Calculated properties

| Crystal | Space group | Theory | Result |
|---|---|---|---|
| PbZn₂F₆ (lead zinc fluoride) | P3̄1m | DFT-r2SCAN | electron mass (in the ab plane) 0.58 m_e; electron mass (along c) 0.62 m_e |
| SrCrThN₄ (strontium chromium thorium nitride) | P2₁/m | DFT-r2SCAN | electron mass (along b) 1.2 m_e; electron mass (along c) 1.2 m_e; electron mass (normal to the bc plane) 12 m_e |
| KZnCrF₆ (potassium zinc chromium fluoride) | P3̄1c | r²SCAN+U | electron mass (in the ab plane) 16 m_e |
| CsGaHP₃O₁₀ | Pca2₁ | DFT-r2SCAN | electron mass (along b) 0.49 m_e; electron mass (along a) 0.50 m_e; electron mass (along c) 0.54 m_e |
| CH₆N₂O₃ | Pbcn | r²SCAN+rVV10 | electron mass (along c) 1.1 m_e; electron mass (along a) 1.7 m_e |
| Cu₂CmO₄ | I4₁/a | DFT-r2SCAN | electron mass (in the ab plane) 1.6 m_e; electron mass (along c) 1.0 m_e |
| DyTaO4 | C2/c | DFT-r2SCAN | electron mass (at 5° from c) 1.1 m_e; electron mass (at 5° from the normal to the bc plane) 1.8 m_e; electron mass (along b) 2.1 m_e |
| Ca7HfN6 | Ibam | DFT-r2SCAN | electron mass (along a) 0.41 m_e; electron mass (along c) 0.42 m_e; electron mass (along b) 0.47 m_e |
| Na5Li3Cl8 | R-3m | DFT-r2SCAN | electron mass (in the ab plane) 0.44 m_e; electron mass (along c) 0.43 m_e |
| KPbSCl | R3m | r²SCAN+rVV10 | electron mass (in the ab plane) 0.36 m_e; electron mass (along c) 2.1 m_e |
| C2H7ClN4S | P21/c | r²SCAN+rVV10 | electron mass (at 4° from the normal to the ab plane) 3.5 m_e; electron mass (along b) 6.0 m_e; electron mass (at 4° from a) 17 m_e |
| MgGa2Br2Cl6 | P-3 | r²SCAN+rVV10 | electron mass (in the ab plane) 0.63 m_e; electron mass (along c) 0.94 m_e |
| uranium oxide tribromide | C2/m | r²SCAN+rVV10 | electron mass (along b) 3.1 m_e |
| Tl2MnCrS4 | Fddd | r²SCAN+rVV10 | electron mass (along a) 0.87 m_e; electron mass (along b) 1.4 m_e; electron mass (along c) 13 m_e |
| Rb4GeS4 | P42/nmc | r²SCAN+rVV10 | electron mass (in the ab plane) 0.44 m_e; electron mass (along c) 0.52 m_e |
| ScUCl₆ (scandium uranium chloride) | C2/m | r²SCAN+rVV10 | electron mass (at 5° from [101]) 1.6 m_e; electron mass (along b) 2.8 m_e; electron mass (at 4° from [10−1]) 7.3 m_e |
| C₁₄H₁₂Br₂CoO₆ | C2/c | r²SCAN+rVV10 | electron mass (along b) 2.2 m_e; electron mass (at 2° from a) 4.9 m_e |
| C₂₄H₂₆N₂O₂Si₂ | P1̄ | r²SCAN+rVV10 | electron mass (at 4° from a) 2.9 m_e; electron mass (at 11° from the normal to the ab plane) 11 m_e |
| Li6NIBr2 | C2/m | DFT-r2SCAN | electron mass (at 3° from the normal to the bc plane) 0.36 m_e; electron mass (along b) 0.41 m_e; electron mass (at 3° from c) 0.42 m_e |
| KSn₂Br₅ (potassium tin bromide) | I4/mcm | r²SCAN+rVV10 | electron mass (in the ab plane) 0.29 m_e; electron mass (along c) 49 m_e |
| RbCrP2Se7 | C2 | r²SCAN+rVV10 | electron mass (at 7° from the normal to the bc plane) 0.82 m_e; electron mass (along b) 1.3 m_e; electron mass (at 7° from c) 4.2 m_e |
| C₁₂H₁₆N₆O₆ | P2₁/c | r²SCAN+rVV10 | electron mass (at 2° from the normal to the bc plane) 1.1 m_e; electron mass (at 2° from c) 9.5 m_e; electron mass (along b) 19 m_e |
| AgHgCl | Pmn21 | r²SCAN+rVV10 | electron mass (along a) 0.16 m_e; electron mass (along c) 0.22 m_e; electron mass (along b) 0.53 m_e |
| bismite (bismuth sesquioxide) | - | DFT-r2SCAN | electron mass (at 3° from the normal to the ab plane) 0.54 m_e; electron mass (at 3° from a) 0.80 m_e; electron mass (along b) 1.4 m_e |
| thallium tetracyanoborate | I4₁/a | DFT-r2SCAN | electron mass (in the ab plane) 5.2 m_e; electron mass (along c) 1.5 m_e |
| K₂LiAl₃F₁₂ (potassium lithium aluminum fluoride) | R3̄m | DFT-r2SCAN | electron mass (in the ab plane) 0.60 m_e; electron mass (along c) 0.61 m_e |
| La2O2(CO3) | C2/c | DFT-r2SCAN | electron mass (along a) 1.1 m_e; electron mass (along b) 1.1 m_e; electron mass (normal to the ab plane) 5.0 m_e |
| Gd₆CoCl₁₀ (gadolinium cobalt chloride) | P1̄ | r²SCAN+rVV10 | electron mass (at 18° from c) 37 m_e |
| NaSr₃FeO₆ (sodium strontium iron oxide) | R3̄c | r²SCAN+U | electron mass (in the ab plane) 5.8 m_e; electron mass (along c) 5.4 m_e |
| RbHgBrF₂ | P2₁/m | r²SCAN+rVV10 | electron mass (at 6° from a) 0.39 m_e; electron mass (along b) 0.65 m_e; electron mass (at 6° from the normal to the ab plane) 0.94 m_e |
| Ca2AcSbO6 | Pc | DFT-r2SCAN | electron mass (along b) 0.45 m_e; electron mass (at 8° from a) 0.47 m_e; electron mass (at 8° from the normal to the ab plane) 0.48 m_e |
| CmSbO₄ | P2₁/c | DFT-r2SCAN | electron mass (along b) 0.41 m_e; electron mass (at 8° from the normal to the ab plane) 0.45 m_e; electron mass (at 8° from a) 0.51 m_e |